First-principles data

crystal, space group, case, theory, remark, result
CuNi5Te8, I-4m2, "neutral N interstitial, 28-atom cell, from the pure elements", r2SCAN+rVV10, -, formation energy 2.75 eV
wurtz-stannite Cu₂CdSiSe₄, -, "tin replacing silicon (Sn_Si), site fraction 1/4", r2SCAN+SOC, doubtful: it includes the strain energy of another functional's geometry, substitution energy E_sub 0.37 eV
C1 V3, -, "(100) film, approximately 8 Å thick, with W on the outermost V sites", GAM, -, DOS near E_F (about ±0.2 eV) 0.638 states/eV per atom
Zr3Pd2Zn7, C2/m, -, r2SCAN+SOC, -, DOS near E_F (about ±0.4 eV) 0.794 states/eV per atom
Bi1 Ca2 K2 Sb1, P4mm, "neutral antimony antisite on the bismuth site (Sb_Bi), 24 atoms per supercell, pure elements as reference", DFT (PBEsol), -, formation energy -0.27 eV
SrPdF6, R-3m, "O substituting for F, 1 in 24", DFT (r2SCAN), -, net spin magnetic moment per cell 1 μB; largest local spin magnetic moment μ_spin 0.797 μB
Bi1 P1 Sc2(11-20), P6₃/mmc, t_film = 5.7 Å, hybrid DFT (HSE06), -, calculated smallest direct gap 0.374 eV
Ga2 La3 Rh18 Si10, C2, middle dopant pair, PET-MAD-S 1.6 (machine-learned potential), -, defect pairing energy (negative when pairing is favourable) 0.011 eV
Al2 C1 Nb3(001), P4₁32, t_film = 8.8 Å, DFT (PBEsol), -, vacuum work function 4.02 eV
Co2 Fe3 Ni3(110), P4mm, t_film = 3.4 Å, GAM, doubtful: it includes the strain energy of another functional's geometry, surface energy 2.27 J m-2
Cd5 Pb1 S3 Te3, Cm, -, hybrid DFT (HSE06), -, a-axis lattice constant 15.24 Å; b-axis length 4.405 Å; unit-cell parameter c 12.72 Å
Al1 Ga2 Ir6 Zn3, Cmmm, -, DFT (r2SCAN), -, bulk modulus K 241 GPa
Ta4AlSi, I422, "W substituting for Ta, 1 in 16", HISS, -, DOS near E_F (about ±0.4 eV) 0.421 states/eV per atom
Cd5 Se6 Zn1(10-10), P31m, t_film = 12.8 Å, DFT (r2SCAN), -, surface energy 0.33 J m-2
ordered In₀.₆₂₅Ga₀.₃₇₅Te₀.₂₅Se₀.₇₅, Cm, "sheet, 2-layer", r2SCAN+D3(BJ), -, cleavage energy E_cl 0.26 J m-2
cesium tetrabromogallate, Pnma, -, PBEsol+SOC, -, mean atomic volume 37.7 Å³ per atom
Ni2 Pt1 Ru1(110), P4/mmm, t_film = 5.6 Å, DFT (r2SCAN), -, surface energy 2.59 J m-2
Pd2Au6Al, C2/m, "(110) surface, 11.6 Å film", DFT (PBEsol), -, DOS near E_F (about ±0.2 eV) 0.372 states/eV per atom
Co1 Ta8(110), I4/mmm, t_film = 13.5 Å, r2SCAN+rVV10, -, DOS near E_F (about ±0.2 eV) 0.901 states/eV per atom
Ba2MgS2I2, I4/mmm, -, DFT (r2SCAN), -, E_form -2.16 eV per atom
Cu1 Sb1 Se1(010), Pnma, t_film = 8.2 Å, DFT (PBEsol), -, surface energy 0.43 J m-2
Ba2 Pd1 Se1(11-20), R-3m, t_film = 4.6 Å, DFT (PBEsol), -, surface energy 0.50 J m-2
La6Sn2Te3S, P-1, "neutral H interstitial, 36-atom cell, from the pure elements", DFT (PBEsol), -, formation energy -0.31 eV
Fr2CuF5, P4/mmm, -, DFT (PBEsol), doubtful, bulk modulus K 24 GPa